Simulation summary

compound	space group	theory	remark	result
Rb2PdCr2Te4	Pm	r2SCAN+rVV10	the magnetic order is undecided	maximum magnetic moment on an individual atom 3.41 μB; saturation magnetization 0.28 T; spin polarization ratio at the Fermi energy (absolute value) 77 %; energy gain of the FM state over the most stable alternative spin configuration 1 meV per magnetic atom
Cu3ZrO4	P-1	r2SCAN	-	maximum magnetic moment on an individual atom 0.60 μB; saturation magnetization 0.00 T; spin polarization ratio at the Fermi energy (absolute value) 0.00 %; energy gain of the FM state over the most stable alternative spin configuration -40 meV per magnetic atom
FeRhO2(SO4)	P-1	r2SCAN+U+rVV10	the magnetic order is undecided	maximum magnetic moment on an individual atom 3.80 μB; saturation magnetization 0.01 T; spin polarization ratio at the Fermi energy (absolute value) 27 %; energy gain of the FM state over the most stable alternative spin configuration -9 meV per magnetic atom
VMnB2	Amm2	r2SCAN	-	maximum magnetic moment on an individual atom 2.40 μB; saturation magnetization 0.70 T; spin polarization ratio at the Fermi energy (absolute value) 25 %; energy gain of the FM state over the most stable alternative spin configuration 4 meV per magnetic atom
Ba3Os2C4	Cmmm	r2SCAN	-	maximum magnetic moment on an individual atom 0.08 μB; saturation magnetization 0.00 T; spin polarization ratio at the Fermi energy (absolute value) 0.00 %
MgNiZrO4	P21/c	r2SCAN+U	-	maximum magnetic moment on an individual atom 1.67 μB; saturation magnetization 0.00 T; energy gain of the FM state over the most stable alternative spin configuration -64 meV per magnetic atom
V4Mn3C2	I4/mmm	r2SCAN	-	maximum magnetic moment on an individual atom 2.64 μB; saturation magnetization 0.46 T; spin polarization ratio at the Fermi energy (absolute value) 41 %
FeSb3O6	P21/c	r2SCAN+U+rVV10	-	maximum magnetic moment on an individual atom 3.87 μB; saturation magnetization 0.00 T; energy gain of the FM state over the most stable alternative spin configuration -215 meV per magnetic atom
Fe2PdSn	P3m1	r2SCAN	the magnetic order is undecided	maximum magnetic moment on an individual atom 3.08 μB; saturation magnetization 0.00 T; spin polarization ratio at the Fermi energy (absolute value) 0.00 %; energy gain of the FM state over the most stable alternative spin configuration -1 meV per magnetic atom
Fe6PdCuAl8	P4/mmm	r2SCAN	-	maximum magnetic moment on an individual atom 2.44 μB; saturation magnetization 0.01 T; spin polarization ratio at the Fermi energy (absolute value) 5 %
Fe2PdS4	P2_1/c	r2SCAN+rVV10	-	maximum magnetic moment on an individual atom 2.94 μB; saturation magnetization 0.00 T; energy gain of the FM state over the most stable alternative spin configuration -350 meV per magnetic atom
Ti5As2	Pnma	r2SCAN+rVV10	the magnetic order is undecided	maximum magnetic moment on an individual atom 0.47 μB; saturation magnetization 0.03 T; spin polarization ratio at the Fermi energy (absolute value) 7 %
Nb2VO5	P1	r2SCAN+U	-	maximum magnetic moment on an individual atom 2.04 μB; saturation magnetization 0.00 T; energy gain of the FM state over the most stable alternative spin configuration -31.2 meV per magnetic atom
Cr2GeC	P63/mmc	r2SCAN	the magnetic order is undecided	maximum magnetic moment on an individual atom 2.08 μB; saturation magnetization 0.15 T; spin polarization ratio at the Fermi energy (absolute value) 43 %; energy gain of the FM state over the most stable alternative spin configuration -43 meV per magnetic atom
BiCuNi2O6	Pnnm	r2SCAN+U+rVV10	-	maximum magnetic moment on an individual atom 1.68 μB; saturation magnetization 0.00 T; energy gain of the FM state over the most stable alternative spin configuration -23 meV per magnetic atom
Ni3ZrO5	P-1	r2SCAN+U	-	maximum magnetic moment on an individual atom 1.68 μB; saturation magnetization 0.00 T; energy gain of the FM state over the most stable alternative spin configuration -90 meV per magnetic atom
Sr7Ta4V2O21	R32	r2SCAN	the magnetic order is undecided	maximum magnetic moment on an individual atom 0.83 μB; saturation magnetization 0.05 T; spin polarization ratio at the Fermi energy (absolute value) 100 %; energy gain of the FM state over the most stable alternative spin configuration 0.0 meV per magnetic atom
Fe2TeI3	Cm	r2SCAN+U+rVV10	the magnetic order is undecided	maximum magnetic moment on an individual atom 3.66 μB; saturation magnetization 0.00 T; energy gain of the FM state over the most stable alternative spin configuration -106 meV per magnetic atom
BaTa3Zn5	P-6m2	r2SCAN	the magnetic order is undecided	maximum magnetic moment on an individual atom 0.49 μB; saturation magnetization 0.00 T; spin polarization ratio at the Fermi energy (absolute value) 0.00 %; energy gain of the FM state over the most stable alternative spin configuration -1 meV per magnetic atom
YHf3N3	P6/mmm	r2SCAN	-	maximum magnetic moment on an individual atom 0.16 μB; saturation magnetization 0.04 T; spin polarization ratio at the Fermi energy (absolute value) 14 %
Mn(SO4)F	C2/c	r2SCAN+U	-	maximum magnetic moment on an individual atom 3.37 μB; saturation magnetization 0.56 T; energy gain of the FM state over the most stable alternative spin configuration 1.9 meV per magnetic atom
MnWO4(SeO3)	P-3	r2SCAN+U+rVV10	the magnetic order is undecided	maximum magnetic moment on an individual atom 2.73 μB; saturation magnetization 0.28 T; energy gain of the FM state over the most stable alternative spin configuration 0.0 meV per magnetic atom
Tl2NiGeO5	C2/m	r2SCAN+U	the magnetic order is undecided	maximum magnetic moment on an individual atom 1.69 μB; saturation magnetization 0.00 T; spin polarization ratio at the Fermi energy (absolute value) 0.00 %; energy gain of the FM state over the most stable alternative spin configuration -3 meV per magnetic atom
Co4Sn5	P2/m	r2SCAN	the magnetic order is undecided	maximum magnetic moment on an individual atom 1.97 μB; saturation magnetization 0.39 T; spin polarization ratio at the Fermi energy (absolute value) 48 %; energy gain of the FM state over the most stable alternative spin configuration 0.0 meV per magnetic atom